Computed values

When the first transition state in the aqueous cleavage of the Si-C bond of Si(OSiH3)(OH)2-CH3 (a cluster model of a low-k organosilicate) by F⁻ with NH4⁺ (3 further explicit waters, etchant at 1 mol/L, its parts already together, associative path; at this point: Si-F forms) is calculated with ωB97M-V/SMD//B3LYP-D4, the Wiberg bond index of the Si–C bond to the leaving group is 0.79, the net atomic charge of the silicon centre from intrinsic atomic orbitals is 1.81 e, the IAO partial charge of the leaving carbon atom is -0.93 e and the Wiberg bond index of the forming Si–F bond is 0.19. We ran optB88-vdW//rev-vdW-DF2 on the reaction Ru(Me-amd)2(CO)2* → Ru(Me-amd)(CO)2* + Me-amd* on Ru(10-15) precovered with 11.8 H per nm² (1.69 nm² cell, Me-amd: N,N'-dimethylacetamidinate) (remark: the same calculation in rev-vdW-DF2 missed its lab check on clean surfaces' barriers; the barrier may be far too high, as the path may not begin at the reactant's lowest pose; the saddle has no imaginary mode on a rigid slab; any barrier to entering the layer is left out) and found that its apparent activation barrier, referenced to the gas-phase reactant is -3.38 eV. When the gas-phase addition pathway from MoOCl$_4$ + HF to Mo(OH)Cl$_4$F is calculated with PW6B95-D3(BJ)//ωB97X-D3(BJ) (remark: not checked against measurements), the ΔH$_{rxn}$ at 298 K is 54.2 kJ mol⁻¹. We ran HSE06 on Mn on Ga's site next to O on N's site in wurtzite GaN [P63mc] (charge 0, spin 5/2, about Cs symmetry, nucleus: Ga with 4 N at 1.90 to 1.96 Å, 3.19 Å from the atom with the most spin, mean of 2 alike) (remark: the isotropic part lacks core polarization) and found that its ⁶⁹Ga A-tensor eigenvalue of least magnitude is 8.41 MHz, its ⁶⁹Ga principal hyperfine coupling constant (second largest in magnitude) is 9.25 MHz and its ⁶⁹Ga principal hyperfine coupling constant (largest in magnitude) is 10.7 MHz. We ran r²SCAN + transition-state theory with a kT/h prefactor on an ordinary Ge-O bond near the interface of GeO$_2$ with Ge(001) (1.4 Å into the amorphous GeO2 from interface 1, total charge 0, reaction: among the atoms of Ge-O + H2O, a step that breaks Ge-O and O-H and forms Ge-O and O-H) (remark: one path at one site in one model; a more direct path may be much lower; more than one step, with one saddle converged; not checked against measurements) and found that its base-10 logarithm of the zero-point-corrected forward rate in s⁻¹ at 125 °C is 6.3, its base-10 logarithm of the zero-point-corrected forward rate in s⁻¹ at 400 °C is 9.2, its log10(k$_{reverse}$ [s⁻¹]) at 125 °C, incl. ZPE is 9.4 and its log10(k$_{reverse}$ [s⁻¹]) at 400 °C, incl. ZPE is 11.1. When a C atom (bonded to 3 H and N; one of 8 alike) of intact adsorbed Hf(NMe2)4 on bare Si0.5Ge0.5(100), with buckled dimers (p(2×2)) (coverage 0.82 per nm²) is calculated with r²SCAN+rVV10 (remark: one random arrangement of the alloy; a bond of the surface opens), the smallest bonded C–H distance is 1.09 Å, the max. C-H bond distance is 1.10 Å, the bond distance R(C–N) is 1.46 Å and the vertical position with respect to the top non-H surface atom prior to adsorption is 4.4 Å. We ran PBEsol on the band of the antisymmetric Mo-F stretch of F bonded to Mo (one mode per cell) at the reacting site after the step O-H* + O-MoF5* → (O)2MoF4* + HF (earlier: MoF6 binds at O-H and loses F as HF) on hydroxylated α-Al2O3(0001), with 15.3 bridging OH per nm² (1.4 nm² cell) (remark: the product may have lower forms) and found that its d$_{avg}$ of the bonds involved in the stretching mode is 1.934 Å. We ran HISS on a Ga vacancy with added 2 H near the interface of amorphous Al2O3 on amorphous InGaZnO4 (2.2 Å into the amorphous InGaZnO4 from interface 1) (remark: one site in one model; a metastable level in HSE06; the glass itself may hold the carrier; the passivant doesn't stay bonded at the defect; includes a wider rearrangement of the stack; an unsure charge correction; a broken-symmetry spin state; the same calculation in HSE06 missed its lab check) and found that its thermodynamic charge-state transition energy (+5/+4) measured from the valence band top of amorphous InGaZnO$_4$ is 3.22 eV. When the recoil ejection of Zn from the surface of rearranged form of amorphous InGaZnO4 with OH, then modified (OH replaced by Cl: 3.4 per nm²) (kick along the outward normal to the Zn atom, which has 3 Zn-O and 1 Zn-Cl bonds to the surface and lies 1.79 Å below the highest atom, 1.16 nm² cell at 0 K) is calculated with PBEsol on r²SCAN geometries (remark: not checked against measurements; a learned potential made the glass), the unrelaxed removal energy of neutral Zn (all atoms fixed) is 7.44 eV. When an antiparallel bilayer of MoGe2N4 sliding from AbBcBbA BaAcAaB to AbBcBbA CbBaBbC stacking (sites lettered from the bottom, anions in capitals) is calculated with r²SCAN+rVV10 (remark: not checked against measurements), the interlayer binding energy (in AbBcBbA BaAcAaB stacking) is 30.10 meV/Å², the sliding barrier (out of AbBcBbA BaAcAaB stacking) is 49.90 meV per unit cell, the sliding barrier per area (out of AbBcBbA BaAcAaB stacking) is 6.418 meV/Å², the sliding barrier (out of AbBcBbA CbBaBbC stacking) is 1.87 meV per unit cell and the peak interlayer shear stress (out of AbBcBbA BaAcAaB stacking) is 1334 MPa. We ran r2SCAN on Al [Fm-3m] (under a constant hydrostatic pressure of 8 GPa, in tension along [111], other stresses relaxed, stress and strain counted from the hydrostatic state) (remark: past the first instability in r2SCAN) and found that its enthalpy per atom at 17.5% tensile strain relative to zero strain is 168.3 meV per atom. When GaSb [F-43m] (under a constant hydrostatic tension of 2 GPa, in shear on (111) along [11-2], other stresses relaxed, stress and strain counted from the hydrostatic state) is calculated with r2SCAN, the separation of the gallium–antimony neighbours most extended by the load when sheared to 0% strain is 2.694 Å, the separation of the gallium–antimony neighbours most extended by the load when sheared to 1.4% strain is 2.694 Å, the separation of the gallium–antimony neighbours most extended by the load when sheared to 3.5% strain is 2.696 Å, the separation of the gallium–antimony neighbours most extended by the load when sheared to 7% strain is 2.700 Å, the separation of the gallium–antimony neighbours most extended by the load when sheared to 10.5% strain is 2.707 Å and the separation of the gallium–antimony neighbours most extended by the load when sheared to 14% strain is 2.716 Å. We ran r2SCAN on Sr on Hf's site next to interstitial H in monoclinic HfO2 [P21/c] (charge -1, atom: Sr with 7 O at 2.27 to 2.46 Å and 1 H at 2.76 Å, part of the defect) and found that its ground-state Bader charge of Sr is 1.58 e. We ran optB88-vdW//rev-vdW-DF2 on H(ads) on Ir(111) carrying 1.9 preadsorbed hfac ligands per square nanometre (1.61 nm² cell, hfac: hexafluoroacetylacetonate) (remark: the same calculation in rev-vdW-DF2 missed its lab check on clean surfaces) and found that its formation energy relative to H$_2$(g) is -0.44 eV. We ran r2SCAN on interstitial C in TaN [P-62m] (another low site, C takes a site of N and pushes that atom out, C next to 5 Ta, host N displaced off the lattice sites, 0.02 Å from the nearest ideal N site, displaced host atom 3.9 Å away) and found that its shortest carbon-tantalum distance is 2.07 Å. We ran RPBE//r²SCAN+rVV10 on the etch step (*Ge)2GeCl2 + H2O(g) → (*Ge)GeCl2(OH) + *GeH (H2O breaking the Ge-Ge back bond; once the site has reacted with 1 Cl2) on Cl/Ge(100)-(2×1) with Cl-Ge-Ge-Cl dimers (1.28 nm² cell) (remark: not checked against measurements; includes the strain of a crowded layer) and found that its ΔE$_{ads}$ prior to reaction (< 0 when bound) is 0.25 eV and its product energy relative to the separated reactants is 0.06 eV.